Q: What does r2SCAN ΔSCF on r2SCAN+rVV10 geometries give for an O atom (bonded to C and Ti, and to Ta of the surface; one of 4 alike) of intact adsorbed Ti(OiPr)4 on structurally distorted (100)-oriented cubic TaN with a bare surface (coverage 0.65 × 10¹⁴ cm⁻²) (remark: not checked against measurements; the thin slab distorts; the surface is metastable, as it has a lower form; the slab is probably too thin, so it may be 0.4 eV off)?
A: The initial-state part of the O 1s shift (relative to O bonded to C and Ti in gaseous Ti(OiPr)4, after adding the adsorbate-free surface's work function) is 0.91 eV.

Q: What does r2SCAN ΔSCF on r2SCAN+rVV10 geometries give for an O atom (bonded to H and O; accepting an H bond from N, donating an H bond to O) of intact adsorbed H2O2 on aminated m-HfO2(001) (3.8 μ-NH2 nm⁻², 3.8 μ-OH nm⁻²) (coverage 0.95 × 10¹⁴ cm⁻²) (remark: its lab check passed, but had no case like this; the surface is metastable, as it has a lower form)?
A: The initial-state part of the O 1s shift (relative to the substrate's own line) is 2.28 eV.

Q: What does r2SCAN ΔSCF on r2SCAN+rVV10 geometries give for an O atom (in C4H13N2O3Si; bonded to 2 O) of the adsorbed product of the step O-SiH(NMe2)2* + O3 → O-Si(NMe2)2(OOOH)* (earlier: SiH(NMe2)3 binds at O-H and loses NMe2 as HNMe2) on α-cristobalite SiO2(101) with 4.9 single silanols per nm² (coverage 0.61 per nm²) (remark: its lab check passed, but had no case like this; the product may have lower forms)?
A: The initial-state part of the O 1s shift (relative to the substrate's own line) is 3.32 eV.

Q: What does r2SCAN ΔSCF on r2SCAN+rVV10 geometries give for an O atom (in a molecule with no bond to the surface; bonded to H and O; accepting an H bond from O, donating an H bond to O) of intact adsorbed H2O2 on hydroxylated α-Al2O3(0001) surface with 15.3 bridging OH groups per nm² (coverage 0.73 × 10¹⁴ cm⁻²)?
A: The initial-state part of the O 1s shift (relative to the substrate's own line) is 2.96 eV.